Calculated properties

crystal  space group  case  functional  result  expt.
monoclinic manganese metasilicate  No. 14  -  r2SCAN+U  density 3.78 g/cm³; energy above competing phases -1 meV/atom  density = 3.819 g/cm³ (primitive clinopyroxene)
hexagonal Ba3Fe2WO9  No. 194  -  r2SCAN  density 6.99 g/cm³; energy above competing phases 39 meV/atom; cohesive energy 5.82 eV/atom  -
alpha-dimanganese trioxide  No. 61  -  r2SCAN+U  density 4.94 g/cm³; energy above competing phases -12 meV/atom  density = 4.89 g/cm³ (α, 298 K)
La6WO12  R-3  -  r2SCAN+rVV10  density 6.67 g/cm³; energy above competing phases -9 meV/atom; cohesive energy 7.11 eV/atom  -
cubic Zr26TiO54  No. 225  -  r2SCAN  density 6.16 g/cm³; energy above competing phases 70 meV/atom; cohesive energy 7.42 eV/atom  -
hexagonal ditungsten nitride  No. 194  -  PBEsol  density 17.65 g/cm³; states at Fermi level 0.61 per eV per atom  W2N (cubic, Fm-3m): density = 17.8 g/cm³ (298 K)
trigonal ZnHfN2  No. 156  -  r2SCAN+rVV10  density 9.43 g/cm³; energy above competing phases -67 meV/atom; cohesive energy 5.74 eV/atom  -
monoclinic Pb8ScIn15O40  No. 8  -  r2SCAN  density 7.07 g/cm³; energy above competing phases 44 meV/atom; cohesive energy 4.28 eV/atom  -
orthorhombic Sc2TiPt3  No. 71  -  r2SCAN  density 11.40 g/cm³; energy above competing phases -10 meV/atom; cohesive energy 6.19 eV/atom; states at Fermi level 0.46 per eV per atom  -
hexagonal SrRh2Al3  No. 191  -  r2SCAN  density 5.67 g/cm³; energy above competing phases 143 meV/atom; cohesive energy 4.63 eV/atom; states at Fermi level 0.54 per eV per atom  -
trigonal Hf2MoC3  No. 164  -  r2SCAN  density 11.60 g/cm³; energy above competing phases 79 meV/atom; cohesive energy 7.58 eV/atom; states at Fermi level 0.21 per eV per atom  -
monoclinic diphosphorus trisulfide  No. 14  -  r2SCAN+rVV10  density 2.32 g/cm³; energy above competing phases 26 meV/atom; cohesive energy 3.45 eV/atom  -
cubic indium  No. 225  without spin polarization  r2SCAN+rVV10  density 7.43 g/cm³; cohesive energy 2.65 eV/atom; states at Fermi level 0.432 per eV per atom  In (I4/mmm): density = 7.28 g/cm³ (298 K, from structural data); In (tetragonal, I4/mmm): cohesive energy = 2.52 eV per atom
rhombohedral dichromium triselenide  -  -  r2SCAN  density 5.53 g/cm³; energy above competing phases -26 meV/atom; cohesive energy 3.75 eV/atom; states at Fermi level 0.03 per eV per atom  Cr2Se3 (M (monoclinic, I2/m), C2/m): density = 5.84 g/cm³ (X-ray density); Cr2Se3 (phase not stated): cohesive energy = 3.47 eV per atom (heats of formation)
BaCu4As3  P4/mmm  -  r2SCAN  density 6.80 g/cm³; energy above competing phases 28 meV/atom; cohesive energy 3.66 eV/atom; states at Fermi level 0.41 per eV per atom  -
GdBiCr2O8  Imm2  -  r2SCAN+U  density 5.94 g/cm³; energy above competing phases 44 meV/atom  -